DFT results

crystal, symmetry, system, functional, electron affinity [eV]
(11-20)-oriented Sc2OSeTe surface, R3m, film thickness 3.7 Å, DFT-r2SCAN, 4.07